DFT results

N on O's site next to Si on Al's site in rhombohedral LaAlO3 [R-3c] (charge +1, C1 symmetry) was studied in r²SCAN, where its average distance between the defect Si atom and 5 neighboring O atoms equals 1.818 angstrom, its N-Si bond distance at the defect site equals 1.835 angstrom and its net integrated spin magnetization equals 1 μB.